formula; space group; system; experiment; functional; WF [eV]
(001)-oriented tetragonal ReAlSi surface; No. 129; -; -; r2SCAN; 3.2
(10-17)-oriented rhombohedral InGeTe2 surface; No. 166; -; -; r²SCAN+rVV10; 4.5
La4PtCTe2; R-3m; (01-15) surface; -; r2SCAN; 3.1
AuO; P42/mmc; (201) surface; -; r2SCAN; 5.8
NiAs-type BeTe; P63/mmc; (11-20) surface; -; r²SCAN+rVV10; 5.7
BaPbS3; Pnma; (112) surface; -; r2SCAN; 4.7
(10-14)-oriented rhombohedral TiVC2 surface; No. 166; -; -; r2SCAN; 4.1
(21-30)-oriented hexagonal Hf5Si3B surface; No. 193; -; -; PBEsol; 4.4
(0001)-oriented rhombohedral Mg2Hf3N4 surface; No. 166; -; -; r2SCAN; 4.4
(112)-oriented tetragonal ErNiZnSi2 surface; No. 119; nonmagnetic calculation; -; r2SCAN; 4.5
LiGa2; Imma; (010) surface; -; r2SCAN; 3.4
PdZn3; I4/mmm; (213) surface; -; r2SCAN; 4.4
(015)-oriented orthorhombic Pd2Pt surface; No. 71; -; -; r²SCAN+rVV10; 5.3
(01-18)-oriented rhombohedral Y4SiSe3 surface; No. 166; -; -; PBEsol; 3.2
(212)-oriented tetragonal WRe surface; No. 129; -; -; PBEsol; 4.6
(103)-oriented tetragonal TiNbRu2 surface; No. 123; -; -; PBEsol; 4.2
(001)-oriented ε-Cu3Sb surface; -; -; -; r2SCAN; 4.6
(110)-oriented orthorhombic CoRu2B surface; No. 62; -; -; r2SCAN; 4.9
MoSi2; Pnma; (102) surface; MoSi2 (I4/mmm): work function = 4.73 eV; r2SCAN; 4.5
V6IrSi; F4132; (211) surface; -; r2SCAN; 4.2
(001)-oriented orthorhombic LuYCo4 surface; No. 71; -; -; r2SCAN; 3.0
(001)-oriented tetragonal Y5ZnSe4 surface; No. 87; -; -; r2SCAN; 3.0
(310)-oriented orthorhombic YSc2Au6 surface; No. 71; -; -; r2SCAN; 4.0
(0001)-oriented rhombohedral Bi3S4 surface; No. 166; -; -; r2SCAN; 4.8
(100)-oriented δ-HfN surface; -; -; HfN (Fm-3m): work function = 3.7 eV; r2SCAN; 2.1
(102)-oriented tetragonal ZrSi2 surface; No. 137; -; ZrSi2 (Cmcm): work function = 3.95 eV; r2SCAN; 4.6
(10-12)-oriented hexagonal Sc8Hf3TaN12 surface; No. 194; -; -; r2SCAN; 4.1
(10-12)-oriented hexagonal LuTaB4 surface; No. 191; -; -; r2SCAN; 4.0
(11-22)-oriented hexagonal MgNi3Rh3P4 surface; No. 187; nonmagnetic calculation; -; r2SCAN; 4.4
(110)-oriented cubic LaRuSn3 surface; No. 223; -; -; r2SCAN; 3.7
L12 CoNi3; Pm-3m; (111) surface; -; r2SCAN; 4.9
(001)-oriented tetragonal CsCu4S3 surface; No. 123; -; -; r²SCAN+rVV10; 1.2